K3BiAs6Se12 [P-3], +2% strain applied along the [1-100] axis
functional: r²SCAN
electron effective mass m*: 0.36 m₀

CrPt7 [Fm-3m]
functional: LDA
remark: doubtful: it includes the strain energy of another functional's geometry
formation energy from the elements: -0.04 eV atom⁻¹

CrCo4Ga3 [P4/mmm], at p = 16 GPa
functional: HSE06
theoretical bandgap: 0.00 eV

Ag2ZnSiS2Te2 [Pm]
functional: r²SCAN
remark: doubtful: the gap is so narrow that the bands may be inverted
orientationally averaged effective hole mass (harmonic average): 0.208 m₀

GeH3Cl [Cmc21], biaxial ε∥ = -1%, (001) plane
functional: HSE06+D3
unit-cell edge length a: 7.160 angstrom
b lattice parameter: 5.540 angstrom
unit-cell parameter c: 8.449 angstrom
density ρ: 2.202 g/cm3
mean nearest-neighbor separation: 1.651 angstrom
smallest first-neighbour distance of hydrogen: 1.514 angstrom

C2N2S3 [Pnma], at p = 2 GPa
functional: r2SCAN+D3(BJ)
theoretical bandgap: 2.46 eV

TaPt3Se8 [C2/m], -1.6% strain applied along the [001] axis
functional: rMS-RPBEl
theoretical bandgap: 0.00 eV

TiRu5Al4 [P4/mmm], at p = 10 GPa
functional: HSEsol
D(E) averaged from about 0.2 eV below to about 0.2 eV above EF: 0.427 states/eV per atom